Calculated properties

Task: estimate the SCAN result for the (010) surface of MgCd2SSe2 (Cmc21) (10.9 Å film) (remark: doubtful: it includes the strain energy of another functional's geometry).
Answer: specific surface energy 0.4 J m⁻²

Task: estimate the HISS result for RhSr2 (311) (Fm-3m) (10.9 Å film) (remark: doubtful: it includes the strain energy of another functional's geometry).
Answer: specific surface energy 0.5 J m⁻²

Q: What does MACE-MPA-0 (machine-learned potential) give for BaPt4Si4 (100) (I4/m) (12.7 Å film)?
A: The specific surface energy is 1.2 J m⁻².

Task: estimate the PBEsol result for the (100) surface of Cu2InGaSe2Te2 (C2) (5.9 Å film).
Answer: specific surface energy 0.5 J m⁻²

Q: What does BEEF-vdW give for ordered CoGe0.2Si0.8 (110) (P4/m) (13.6 Å film) (remark: doubtful: it includes the strain energy of another functional's geometry)?
A: The specific surface energy is 1.2 J m⁻².

Task: estimate the PBEsol result for the (100) surface of MnFe3Co (Imm2) (3.6 Å film) (remark: doubtful).
Answer: specific surface energy 3.2 J m⁻²

Q: What does PBEsol give for CMoS (010) (Cmc21) (20.2 Å film)?
A: The specific surface energy is 1.1 J m⁻².

Q: What does PBEsol give for the (010) surface of Sr2SnO2S2 (C2/m) (7.6 Å film)?
A: The specific surface energy is 0.8 J m⁻².

Q: What does r2SCAN+D3(BJ)-ATM give for BaBiFMg (100) (P4/nmm) (7.0 Å film)?
A: The specific surface energy is 0.8 J m⁻².

Task: estimate the PBEsol result for the (010) surface of Zr2N2O (C2/m) (8.5 Å film).
Answer: specific surface energy 1.2 J m⁻²

Q: What does LDA give for AgNi3SbSn2 (010) (Cm) (8.2 Å film) (remark: doubtful: it includes the strain energy of another functional's geometry)?
A: The specific surface energy is 1.2 J m⁻².

Task: estimate the MS1 result for ordered Zr0.5Ti1.5N (010) (Amm2) (13.9 Å film) (remark: doubtful: it includes the strain energy of another functional's geometry).
Answer: specific surface energy 2.2 J m⁻²

Task: estimate the PBEsol result for ClIRb (100) (P-1) (4.6 Å film).
Answer: specific surface energy 0.2 J m⁻²

Task: estimate the r2SCAN+SOC result for AlGePt4Sc2 (010) (Amm2) (8.8 Å film) (remark: doubtful: it includes the strain energy of another functional's geometry).
Answer: specific surface energy 1.8 J m⁻²

Task: estimate the PBEsol result for NNp2Sb (11-20) (R-3m) (6.7 Å film).
Answer: specific surface energy 1.2 J m⁻²

Task: estimate the PBEsol result for Fe4Ir (110) (I4/m) (9.1 Å film).
Answer: specific surface energy 3.0 J m⁻²